Calculated properties

Crystal  Space group  Theory  Distance to the next valence band of its spin [eV]
tetragonal europium(II) bromide (EuBr$_2$)  P4/n, No. 85  r²SCAN+rVV10  0.00